compound & space group & case & theory & remark & result & expt. \\
\hline
NSe & P2$_1$/c, no. 14 & - & rev-vdW-DF2 & doubtful & m$_h$* (harmonic average over directions) 1.579 m0 & - \\
ordered Ga$_{0.75}$Al$_{0.25}$N & P3m1, no. 156 & -1.6% uniaxial deformation along [0001] & r2SCAN meta-GGA & - & m$_h$* (harmonic average over directions) 0.609 m0; strain energy per atom 3.325 meV atom⁻¹; applied uniaxial stress (σ > 0 for tension) -5.774 GPa & - \\
Cu2HPSe4 & P1 & - & TASK & - & m$_h$* (harmonic average over directions) 0.353 m0 & - \\
Si$_2$H$_2$Cl$_4$ & P2$_1$/c, no. 14 & +1.5% uniaxial deformation along [001] & DFT-LDA & doubtful & m$_h$* (harmonic average over directions) 6.927 m0 & - \\
strontium calcium selenide (Sr$_2$CaSe$_3$) & Cmcm, no. 63 & - & r2SCAN meta-GGA & - & m$_h$* (harmonic average over directions) 0.403 m0 & - \\
YZrSbO$_6$ & P$\bar{3}$1m, no. 162 & - & GGA-PBEsol & doubtful & m$_h$* (harmonic average over directions) 2.299 m0 & - \\
β-GaS & - & +6.75% shear deformation between [11$\bar{2}$0] and [1$\bar{1}$00] & r2SCAN+D3(BJ) & - & m$_h$* (harmonic average over directions) 0.477 m0; strain energy per atom 13.91 meV atom⁻¹; shear stress τ 3.081 GPa & - \\
15R-SiC & - & +2.25% shear deformation between [11$\bar{2}$0] and [1$\bar{1}$00] & GFN1-xTB (tight binding) & - & m$_h$* (harmonic average over directions) 1.020 m0; strain energy per atom 2.448 meV atom⁻¹; shear stress τ 3.087 GPa & unstrained SiC (α, hexagonal, P63mc): hole mass 1 m_e \\
CsGeSbI$_6$ & P$\bar{3}$1c, no. 163 & - & GGA-PBEsol & - & m$_h$* (harmonic average over directions) 3.909 m0; E − E(P312 ordering) 0.008 meV atom⁻¹ & - \\
Pb5MgSe3Te3 & P3m1 & - & r2SCAN meta-GGA & - & m$_h$* (harmonic average over directions) 0.172 m0 & - \\
BPH5Br & Cmc21 & - & PBEsol+D3 & doubtful & m$_h$* (harmonic average over directions) 3.040 m0 & - \\
keatite (SiO$_2$) & P4$_3$2$_1$2, no. 96 & +0.75% uniaxial deformation along [001] & r2SCAN meta-GGA & doubtful & m$_h$* (harmonic average over directions) 3.005 m0 & - \\
ordered In$_{0.875}$Ga$_{0.125}$Se$_{0.5}$S$_{0.5}$ & P3m1, no. 156 & under 1 GPa pressure & r2SCAN+D3(BJ) & - & m$_h$* (harmonic average over directions) 0.298 m0 & - \\
C14H12F4Br2N2 & P21/c & - & HSE06+D3 & doubtful: two programs disagree under rVV10 & m$_h$* (harmonic average over directions) 3.925 m0 & - \\
ordered Cd$_{0.25}$Hg$_{0.25}$Zn$_{0.5}$S & I$\bar{4}$2m, no. 121 & - & GLLB-SC & - & m$_h$* (harmonic average over directions) 0.348 m0 & - \\
strontium hafnium zirconium oxide (Sr$_2$Hf$_2$ZrO$_8$) & C2/m, no. 12 & in the Ba$_2$Hf$_2$ZrO$_8$ lattice & GGA-PBEsol & - & m$_h$* (harmonic average over directions) 2.840 m0 & - \\